* Ni(tmeda)(CH3)Cl adsorbed on Al-terminated NiAl(100), tmeda: tetramethylethylenediamine: rev-vdW-DF2 (remark: a bond is so stretched that an adsorbate may be little more than its pieces) Ni-Cl bond length within the adsorbate 2.52 Å